When Co₂Zn₂Ge [P3̄m1] is calculated with LAK (remark: doubtful: the average over energy may be far from the value at the Fermi level itself, and can even change the other way), the density of states within about 0.2 eV of the Fermi level is 0.555 states/eV per atom. We ran AM05 on PdNi₂AgSn₂ [Cmmm] and found that its density of states within about 0.2 eV of the Fermi level is 0.500 states/eV per atom. We ran LDA on La₂CoSn [R3m] (-0.8% biaxial strain in the (11-20) plane) and found that its density of states within about 0.2 eV of the Fermi level is 0.903 states/eV per atom, its mean Fermi velocity is 2.503 10⁵ m/s, its energy relative to the unstrained cell is 0.540 meV/atom and its mean in-plane stress, positive in tension is -0.492 GPa. We ran PBEsol on Ta₂NbIr [Ama2] and found that its density of states within about 0.2 eV of the Fermi level is 0.538 states/eV per atom, its shear modulus (Hill average) is 124.0 GPa, its Young's modulus (Hill average) is 320.1 GPa, its Poisson's ratio (Hill average) is 0.290, its longitudinal speed of sound in a polycrystal is 5.112 km/s and its transverse speed of sound in a polycrystal is 2.777 km/s.